Calculated properties

compound	symmetry	system	method	longest Pb–neighbour distance in the first coordination sphere [Å]	(001) out-of-plane strain [%]
Sn2Pb3Si3	No. 38	biaxially strained by +0.75% in the (001) plane	DFT (r2SCAN)	2.905	-0.737
Cs2PbZn2S4	No. 12	biaxially strained by -0.8% in the (001) plane	DFT (r2SCAN)	3.060	0.510